Calculated properties

formula & space group & system & method & remark & result \\
\hline
wurtzite AlN & P63mc, #186 & Na at the Al position, charge +1, spin 3/2, about C3v symmetry, nucleus: N with 3 Al at 1.88 to 1.91 Å and 1 Na at 2.19 Å, with the most spin, mean of 3 alike & r²SCAN on HSE06 geometries & in a test radical the isotropic part was over 25% off the all-electron value & a_iso(¹⁴N) 12.8 MHz; axial part b of the ¹⁴N hyperfine interaction (A∥ = a_iso + 2b) 10.9 MHz \\
hafnium zirconium oxide (HfZrO4) & Pc, #7 & interstitial H neighboring interstitial H, polar orthorhombic phase, Hf and Zr in alternate (001) planes, charge -2, C1 symmetry, local vibrational mode: the 2nd highest of 6 & PBEsol at r²SCAN's lattice & - & harmonic vibrational frequency (96-site supercell, single k-point) 1525 cm-1 \\
Pca2₁ HfO2 with 6.25% Y on cation sites, compensated by vacancies on 1.56% of O sites & - & (001) layer under equibiaxial strain of +3%, one Hf30Y2O63 special quasi-random cell, domain-wall-free switching through Pbcm with oxygen displaced across the cation layers & DFT (LDA) & not checked against measurements & polarisation switching barrier 154.9 meV per formula unit; energy of the polarization-reversed state with respect to the starting state, for a fixed dopant arrangement 3.9 meV per formula unit; P_sp (half the switching charge along c) 69.3 μC/cm2 \\
the second transition state in the aqueous cleavage of the B-O bond of B(OH)2-OSi(OH)3 (a cluster model of borosilicate glass) by acid hydrolysis with H3O⁺ & - & 4 further explicit waters, etchant at 1 mol/L, associative path; at this point: H transfer & B3LYP-D4/C-PCM & - & B–O distance to the leaving group 1.546 angstrom; imaginary frequency (absolute value) 323 cm-1 \\
zircon-type HfSiO4 & - & Ti at the Hf position neighboring an O vacancy defect, charge -2, spin 1, about Cs symmetry, nucleus: Si with 3 O at 1.69 to 1.70 Å, 2.85 Å from the atom with the most spin & DD-PBE0 on HSE06 geometries & the isotropic part lacks core polarization & ²⁹Si isotropic hf coupling (A_xx + A_yy + A_zz)/3 45.1 MHz; axial spin-dipolar term b of the ²⁹Si A-tensor (A∥ = a_iso + 2b) 1.72 MHz \\
alpha-quartz SiO2 & P3221, #154 & N at the O position neighboring interstitial F, spin-polarized, total moment 1 μB at charge state -1 and 0 μB at charge state -2 & hybrid DFT (HSE06) & it has rearranged away from the named sites; the pair isn't bound at some charges & ε(1-/2-) − E_v 4.76 eV; E_c − ε(1-/2-) 3.06 eV \\
H-terminated Si(111) with one H per top-layer Si atom & - & etch step (*Si)GeCl3 + Cl(g) → *Si• + GeCl4(g) (Cl• breaking the last Ge-Si back bond, from the Ge side), 1.15 nm² supercell & r²SCAN+rVV10 & this method missed its lab check on barriers; semilocal DFT tends to lower or remove radicals' barriers & forward activation barrier starting from the adsorbed reactant 0.22 eV \\
Ti-Al compound TiAl & P4/mmm, #123 & cleavage on the (101) plane, tetragonal L1_0, initial layer spacing d = 1.42 Å across the cleavage plane, two mixed Ti/Al-terminated surfaces & DFT (r2SCAN) & not checked against measurements; r2SCAN probably overstates the clean faces' magnetism & Griffith work of fracture after relaxation in a 1×1 in-plane cell (both fracture surfaces together) 4.21 J m⁻²; ideal work of separation W_sep to create two unrelaxed surfaces 4.29 J m⁻²; critical cleavage stress σ_c for rigid separation 24.9 GPa; critical opening δ_c at peak cohesive stress 0.69 angstrom; unrelaxed cleavage energy per broken bond 0.50 eV \\
reaction SiH3CH3* → CH3* + SiH3* on Ni/Si-terminated NiSi(111) precovered with 1.9 Me-amd per nm² & - & 1.54 nm² cell, Me-amd: N,N'-dimethylacetamidinate & RPBE//rev-vdW-DF2 & the layer rearranges into a higher form than its reference, and a lower one may exist; the barrier may be too high, as the path starts above the reactants' lowest state; the search may have missed a lower arrangement of the layer; only an estimate, as no saddle converged & transition-state energy relative to the separately adsorbed products 3.36 eV \\
Zn- and W-codoped o-Hf0.5Zr0.5O2 (Pca2₁), Zn at 3.12% and W at 3.12% of the cation sublattice & - & cell and ions relaxed to zero stress, single Hf15Zr15ZnWO64 SQS cell, single-domain state, 1 along the long axis, 3 along P measured from the fluorite phase & DFT (PBEsol) & not checked against measurements & elastic stiffness C11 346 GPa; elastic stiffness C22 372 GPa; elastic stiffness C33 363 GPa; elastic stiffness C23 124 GPa; elastic stiffness C13 105 GPa; elastic stiffness C12 136 GPa \\
amorphous mixed oxide of indium, gallium and zinc in the atomic proportions 2:1:1 & - & metal with a share of the trapped electrons at interstitial H (charge -1; with two electrons trapped on metals) & LAK on r²SCAN geometries & such values missed their lab check, which had only other elements; a learned potential made the glass; most sites may ionize in a larger cell; some sites aren't minima in HSE06; most sites include a lasting rearrangement of the glass; most sites are probably less stable than at charge +1 & 11-site mean of the magnitude of C_Q = eQV_zz/h for In-115 bound to 5 O 247 MHz \\
F-43m phase of GaSb with S-for-Sb substitution at 6.25% of the Sb positions (doping level 1.1×10²¹ cm⁻³) & - & neutral dopants in a periodic supercell, lattice constants fixed at the undoped r2SCAN+rVV10 values, without SOC & LAK on r²SCAN geometries & not checked against measurements & conduction band edge shift ΔE_c on doping (lowest split level) -0.489 eV; spectral weight of the lowest level of the split conduction band edge 79 %; doping-induced shift of the second-lowest level of the split conduction band edge 0.744 eV; spectral weight of the second-lowest level of the split conduction band edge 13 % \\
rutile GeO2 & - & Fe at the Ge position & hybrid DFT (HSE06) & less sure for a partly filled d or f shell; the host's gap may be too narrow; this method missed its lab check & ε(1+/0) − E_v 0.23 eV; E_c − ε(1+/0) 3.55 eV; ε(0/1-) − E_v 1.25 eV; E_c − ε(0/1-) 2.52 eV \\
Ru(0001), with a quarter layer of O in hcp hollows (2×2) & - & C atom (bonded to H, 2 C and Mo, and to Ru of the surface) of intact adsorbed Mo(C6H6)2, coverage 0.99 per nm² & r²SCAN ΔSCF on r²SCAN+rVV10 geometries & not checked against measurements; partly dissociated, with a bond stretched by over 18%; at best metastable, as a reacted form is lower; a bond of the surface opens & core-level C 1s binding-energy shift (relative to C bonded to H, 2 C and Mo in gaseous Mo(C6H6)2, after adding the adsorbate-free surface's work function) -0.26 eV; initial-state part of the C 1s shift (relative to C bonded to H, 2 C and Mo in gaseous Mo(C6H6)2, after adding the adsorbate-free surface's work function) 2.17 eV; final-state (screening) part of the C 1s shift (relative to C bonded to H, 2 C and Mo in gaseous Mo(C6H6)2, after adding the adsorbate-free surface's work function) -2.43 eV \\
amorphous indium-zinc oxide (1:3 In:Zn) & - & O atom (neighbours Zn at 1.93 Å (which has 4 O), Zn at 1.94 Å (4 O), Zn at 1.94 Å (4 O), In at 2.26 Å (6 O)), defect-free quenched configuration #5 & LAK ΔSCF on r²SCAN geometries & not checked against measurements; a learned potential made the glass & E_B(O 1s) − ⟨E_B(O 1s, defect-free film)⟩ -0.21 eV \\
complexation of aqueous [MoO2(C2HO4)2(H2O)] by C2H2O4 to form [MoO2(C2HO4)2(C2H2O4)] with loss of H2O & - & ligand, in any protonation state: oxalate & LC-ωPBE-D3(BJ)/SMD//B3LYP-D4 with no outer waters & not checked against measurements, and ωB97M-V/SMD's mean absolute error on binding constants is 9.3 log units & common logarithm of the reaction equilibrium constant at 25 °C -3.8 \\
zincblende GaAs & F-43m, #216 & Ir at the Ga position, charge 0, spin 1, about Cs symmetry, nucleus: Ir with 4 As at 2.38 to 2.41 Å, part of the defect and with the most spin & PBEsol on HSE06 geometries & transition-metal guests' couplings missed their lab check; the ground state is unsure; much of the isotropic part may be the PAW potential's error; the PAW potential made test molecules' isotropic parts too large; the orbital term is left out, and may be large; the isotropic part lacks core polarization & ¹⁹³Ir isotropic hyperfine coupling constant A_iso -12.1 MHz \\
a-In2O3 & - & In atom (bonded to 6 O; 3.74 Å from the defect) at an O vacancy (charge +2; the missing O was bonded to 3 In; nearest metals In at 2.1 Å, In at 2.2 Å, In at 2.4 Å, In at 2.8 Å and In at 3.3 Å) & LAK on r²SCAN geometries & such values missed their lab check, which had only other elements; a learned potential made the glass; the sign means little, as η is near 1 & ¹¹⁵In NMR quadrupolar coupling parameter C_Q 136 MHz \\
β-Si3N4(10-10) with surface densities of 4.5 nm⁻² for NH2 and 4.5 nm⁻² for NH & - & band of the N-H stretch of NH bonded to two Si (2 modes per cell) at the reacting site after the step N-H* + Hf(NMe2)4 → N-Hf(NMe2)3* + HNMe2, 1.3 nm² surface cell & DFT (PBEsol) & such values missed their lab check in r2SCAN+rVV10; the product may have lower forms & intensity-weighted ⟨ν̃_harm⟩ 3452 cm-1 \\
reaction Rh(MeCp)(chd)* → Rh(MeCp)* + chd* on Rh(111) precovered with 10.2 H per nm² & - & 1.57 nm² cell, chd: 1,3-cyclohexadiene & harmonic transition-state theory on RPBE//rev-vdW-DF2 & any barrier to entering the layer is left out; the saddle is mainly another motion than the bond's breaking; may be too fast, as any rise to the separated fragments isn't counted & log10 of the unblocked reaction probability per gas-surface encounter at 300 °C (no blocking by the layer) -22.4 \\
Br-loss step SiBr2* → SiBr* + Br* on the ScSi(010) slab (Sc/Si-terminated, bulk cell edges c < a < b) & - & - & harmonic transition-state theory on rev-vdW-DF2 & this method missed its lab check on barriers; no saddle was found on the path & log10 of the forward rate coefficient in s⁻¹ at 200 °C 13.0; log10 of the forward rate coefficient in s⁻¹ at 300 °C 13.1; log10 of the forward rate coefficient in s⁻¹ at 400 °C 13.1; log10 of the reaction probability per incident gas molecule at 300 °C 0.0 \\
hydroxylated h-La2O3(0001) with 10.0 OH nm⁻² & - & C atom (in C8H20N2OTa; bonded to N and 3 C) of the adsorbed product of the step O-Ta(NtBu)(NEt2)2* + H2O → O-Ta(NtBu)(NEt2)(OH)* + HNEt2 (earlier: Ta(NtBu)(NEt2)3 binds at O-H and loses NEt2 as HNEt2), adsorbed at an areal density of 0.83/nm² & r²SCAN+rVV10 & one of several forms of this termination; the surface is metastable, as it has a lower form; the product may have lower forms & C-N bond distance 1.44 angstrom; C–C bond length 1.54 angstrom; height along the surface normal, measured from the adsorbate-free slab's topmost heavy atom 3.1 angstrom \\
hydroxylated monoclinic HfO2(-111) surface (2.3 terminal OH/nm², 2.3 bridging OH/nm²) & - & surface O atom (bonded to 2 Hf, and to Si of the adsorbate; 0.6 Å below the adsorbate-free surface's top heavy atom) beside reacted SiI4 (split into I3Si (on Hf and O) and I (on Hf)), adsorbed at an areal density of 0.76/nm² & r²SCAN ΔSCF on r²SCAN+rVV10 geometries & its lab check passed, but had no case like this; other products may be lower & O 1s binding energy (referenced to the vacuum level of the adsorbate-free surface, calibrated to one measured line) 536.55 eV; oxygen 1s core-electron binding energy shift (ΔCEBE) from the same level in the substrate 1.35 eV; initial-state O 1s chemical shift referenced to the substrate signal 0.93 eV; ΔBE_final(O 1s) vs. substrate peak 0.42 eV \\
bare Cu(100) & - & band of the rock of CH3 bonded to Si (the higher in wavenumber of 2 such; 3 modes per cell) at the reacting site after the step SiMe3(NMe2) → SiMe3* + NMe2*, 1.0 nm² cell & r²SCAN+rVV10 & not checked against measurements; the product may have lower forms & I_IR per cell (E ⊥ surface) 52 km/mol \\
reaction Ru(chd)(CO)3* → Ru(cyclo[CH2CHCHCHCHCH])(CO)3* + H* on Al-terminated RuAl(100) precovered with 1.9 CH3CH(CH2)CH3 per nm² & - & 1.61 nm² cell, chd: 1,3-cyclohexadiene & harmonic transition-state theory on r²SCAN+rVV10//rev-vdW-DF2 & the same calculation in rev-vdW-DF2 missed its lab check on clean surfaces' barriers; may be too fast, as any rise to the separated fragments isn't counted & log10 of the forward rate coefficient in s⁻¹ at 200 °C 3.3; log10 of the forward rate coefficient in s⁻¹ at 300 °C 5.1; log10 of the forward rate coefficient in s⁻¹ at 400 °C 6.4 \\
amorphous mixed oxide of indium, gallium and zinc in the atomic proportions 5:1:6 & - & O atom (bonded to 2 In and 1 Ga; to 3 In without the defect; 3.32 Å from the defect) at interstitial H (charge +1; as a hydroxyl; nearest metals Zn at 2.4 Å, Zn at 2.4 Å, In at 2.6 Å, Ga at 2.7 Å and In at 2.9 Å) & DFT (r2SCAN) & not checked against measurements; a learned potential made the glass; without the cell's charged background, about 0.2 eV higher per unit of positive charge; with the core hole its sign may differ & ΔE_B(O 1s, initial state) with respect to the pristine-film O average -0.29 eV; initial-state O 1s core-level binding energy shift relative to the same atom in the defect-free structure 0.23 eV \\
Cl adsorbed on clean diamond C(100)-2×1 with unbuckled dimers, 15.8 atoms/nm² & - & removal of one surface atom as CCl2(g), 1.01 nm² supercell & rev-vdW-DF2//r²SCAN+rVV10 & not checked against measurements; a rebuilt layer, which a real surface needn't reach; an upper bound; r2SCAN+rVV10's magnetism here may be an artefact & E_rem, lowest value among the sites found, any ligands sourced from the surface 6.00 eV \\
adsorbate-free Ge(001)-(2×1) & - & reaction P(SiH3)3(g) → P(SiH3)2* + SiH3* (dissociative adsorption; the two halves go to facing atoms of two dimer rows) at whichever two nearby dimer atoms give the lowest path (bare Ge and bare Ge), 2.56 nm² supercell & transition-state theory on rev-vdW-DF2//r²SCAN+rVV10 & r2SCAN+rVV10 missed its lab check on barriers & log10 k_ads→TS (k in s⁻¹) at 300 °C 9.0; log10 k_ads→TS (k in s⁻¹) at 400 °C 9.4; log10 k_ads→TS (k in s⁻¹) at 500 °C 9.7 \\
defect complex V_O + 2 F near the heterointerface of an amorphous La2O3 film on amorphous SiO2 & - & 1.8 Å into the a-La2O3 from interface 1 & hybrid DFT (HSE06) & one site in one model & net spin polarization N↑ − N↓ in charge state +2 0.00 μB \\
In2O3 (Ia-3) with Zr on 1.56% of the In sites (4.8×10²⁰ cm⁻³) & - & periodic array of neutral dopants, site beside 6 O, at the undoped r2SCAN lattice, site symmetry 2 & DFT (r2SCAN) & not checked against measurements; another form is close in energy, and other methods may prefer it & dopant-induced linear strain normalized to dopant density 1.56 Å^3; calculated lattice-strain component of ΔE_g upon doping -0.013 eV \\
outward diffusion of B at the Nb(110) surface & - & 1.6 B atoms/nm², from its most stable site up to 2.15 Å deep to that on the surface & rev-vdW-DF2 & not checked against measurements & overall barrier height excluding zero-point energy 0.95 eV; change in the energy barrier on including zero-point energy -0.04 eV; frequency factor at 300 °C 9.4e+12 s⁻¹ \\
O-vacancy center plus extra S in the near-interface region of the HfO2/Si(001) structure & - & depth 0.3 Å into a-HfO2 above interface 1, the upper Si(001) face & DFT (r2SCAN) & one site in one model; the defect moves or rebonds away from this site; a nearby site is lower; not checked against measurements & passivation reaction energy (negative if exothermic) exchanging atoms with orthorhombic S8 (Fermi level at mid-gap of Si) -2.01 eV; passivation energy ΔE_pass with H2S as precursor and H2 as by-product (negative = exothermic), E_F at midgap of Si -1.73 eV \\